First-principles data

(11-20)-oriented AlNi2Nb surface [P63/mmc, hexagonal], 10.0 Å film / HSE06 / theoretical bandgap energy: 0.00 eV; vs experiment: bulk AlNi2Nb (Heusler, Fm-3m): band gap = 0 eV (a metal, no gap)
MgHfO3 [R-3] / HSEsol / theoretical bandgap energy: 6.63 eV
TiTaMo2 [Cmcm], (001) surface, 6.7 Å film / r2SCAN / theoretical bandgap energy: 0.00 eV
PtLa, (110) surface slab, about 13 Å thick, with Gd for the outermost La / HSE06 / theoretical bandgap energy: 0.00 eV
(100)-oriented AlSiP3 surface [Pnma, orthorhombic], 11.7 Å film / PBEsol+D3(BJ) (remark: doubtful: the gap is so narrow that the bands may be crossed or inverted) / theoretical bandgap energy: 0.14 eV
(001)-oriented CdPb2S3 surface [Cmcm, orthorhombic], 11.7 Å film / HSE06 / theoretical bandgap energy: 1.87 eV
(110)-oriented Nb2Ti2CN3 surface [P4mm, tetragonal], 6.5 Å film / HSE06 / theoretical bandgap energy: 0.00 eV
Hf5RuRh4, (110) film, about 9 Å thick, with Cu for the outermost Rh / HISS / theoretical bandgap energy: 0.00 eV
SnAg2Te3 [Cmc21, orthorhombic] / HISS / theoretical bandgap energy: 0.96 eV; vs experiment: SnAg2Te3 (phase not stated): band gap = 0.08 eV (electrical)
Ni2Rh2AsP [P4mm, tetragonal] / r2SCAN / theoretical bandgap energy: 0.00 eV
Sn3GeS4Se4 [Pm, monoclinic] / HSEsol / theoretical bandgap energy: 1.13 eV
(100)-oriented Ga2PdLaSi surface [Imm2, orthorhombic], 8.4 Å film / HSE06 / theoretical bandgap energy: 0.00 eV
Pd2RuHf3, (110) surface slab, about 9 Å thick, with Cu for the outermost Pd / HSE06 / theoretical bandgap energy: 0.00 eV
NbYN2O [Pmc21, orthorhombic] / HSE06 / theoretical bandgap energy: 3.28 eV
(110)-oriented AlRuMo surface [I4mm, tetragonal], 10.4 Å film / r2SCAN / theoretical bandgap energy: 0.00 eV
(100)-oriented CuAg4 surface [P4/nmm, tetragonal], 11.4 Å film / r2SCAN / theoretical bandgap energy: 0.00 eV
(110)-oriented AlAu6Pd2 surface [C2/m, monoclinic], 8.7 Å film / HSE12s / theoretical bandgap energy: 0.00 eV
Lu3YS4Te2 [C2, monoclinic] / HSE06 / theoretical bandgap energy: 2.50 eV
In3Pt5 [Pbam, orthorhombic] / r2SCAN / theoretical bandgap energy: 0.00 eV
W8Ta2Ti, (001) surface slab, about 14 Å thick (on the ordered crystal's own axes), with Mo for the outermost W / r2SCAN / theoretical bandgap energy: 0.00 eV
(010)-oriented Pt6Rh2Ru surface [C2/m, monoclinic], 7.7 Å film / HSE06 / theoretical bandgap energy: 0.00 eV
Cu5Pd [Cmmm, orthorhombic] / HSE06 / theoretical bandgap energy: 0.00 eV
Zn3CdS3Te [Cm, monoclinic] / HSE12s / theoretical bandgap energy: 1.25 eV
SrPd2P4, (100) film, about 10 Å thick (on the ordered crystal's own axes), with Sb for the outermost P / vdW-DF-cx / theoretical bandgap energy: 0.00 eV